At the HSE06 on r2SCAN geometries level, the intrinsic Frank partial in gallium arsenide (F4̄3m) ((111) stacking fault bounded by 1/3⟨111⟩ partials running along ⟨110⟩, minimum-energy core found, arrayed dipoles with a core-to-core spacing of 18 Å) (remark: not checked against measurements; a split core, whose energy depends on the cell) shows a line energy (core, elastic and stacking fault parts, mean of the As and Ga cores) of 0.875 eV/Å.
According to r2SCAN meta-GGA, a freestanding 3.1-nm-thick (111)-oriented thin film of copper (Fm3̄m) (15-atomic-layer slab, ordered F adsorption on the top side at 9 × 10¹⁴ atoms/cm², conduction along [101̄] at 300 K, site-projected within atomic spheres) has a share of the ballistic conductance (layer 12 from the top) of 6.8 %, a share of the ballistic conductance (layer 13 from the top) of 6.8 %, a share of the ballistic conductance (layer 14 from the top) of 6.6 % and a share of the ballistic conductance (layer 15 from the top) of 6.8 %.
According to rev-vdW-DF2 on r2SCAN+rVV10 geometries, single Cr atom on free-standing monolayer 1H-WS₂ with a V_WS3 vacancy complex (one W and three neighbouring S, cut from the upper face) (remark: not checked against measurements; leaving the opening costs more) has a barrier to pass through the sheet from where it lands (from above) of 0.24 eV and a barrier to pass through the sheet from where it lands (from below) of 0.01 eV.
At the r2SCAN with HSE06 band edges level, the N_O defect in ferroelectric orthorhombic zirconia (4a site with 3 Zr and 1 O neighbours averaging 2.23 Å, best-case growth for this defect, Δμ_N = -1.03 eV and Δμ_O = -4.11 eV referenced to the elemental phases) (remark: an unsure finite-size correction; not checked against measurements) shows a formation energy with Fermi level at valence band top (charge +5) of -4.05 eV.
According to r2SCAN+rVV10, the band of the Ge-H stretch of GeH bonded to three Si (one mode per cell) at the reacting site after the step Cl* + H* → HCl(g) (with one atom from each of two neighbouring top atoms that aren't dimerised (SiH-Cl and GeH-H); each site atom also has an outer H) on otherwise H-covered Si(001)-2×1 (2.4 nm² cell) (remark: not checked against measurements; this method's intensities are noisy on Si and Ge, and weak ones by twofold or more; the product may have lower forms) has an infrared intensity (per cell, field normal to the surface) of 27 km/mol.
According to r2SCAN+rVV10, monoclinic (P21/c) Hf₀.₅Zr₀.₅O₂ where La occupies 6.25% of the cation sites and F occupies 3.12% of the anion sites (relaxed lattice parameters and positions (zero stress), one Hf₁₅Zr₁₅La₂O₆₂F₂ SQS, no configurational averaging) (remark: not checked against measurements) has a mean optical permittivity of 4.65.
At the scalar-relativistic MP2 level, an isolated pair of neutral Ge and Rh atoms (lowest electronic state found, relative to the separate atoms) (remark: not checked against measurements) shows an interaction energy (0.9 Å apart) of 247.6 eV, an interaction energy (1 Å apart) of 156.0 eV, an interaction energy (1.1 Å apart) of 96.02 eV, an interaction energy (1.2 Å apart) of 57.60 eV, an interaction energy (1.3 Å apart) of 33.50 eV and an interaction energy (1.4 Å apart) of 18.36 eV.
According to HISS, a Ge monovacancy in the vicinity of the Si₀.₇₅Ge₀.₂₅(001)/SiO₂ interface with Si₀.₇₅Ge₀.₂₅ epitaxially strained to Si (6.3 Å deep in Si₀.₇₅Ge₀.₂₅ from interface 1, site coordinated by 1 Ge and 3 Si) (remark: one site in one model; a nearby site is lower; a lower state of another sort isn't counted; the same calculation in HSE06 missed its lab check) has an effective correlation energy U (charge 0) of 0.30 eV.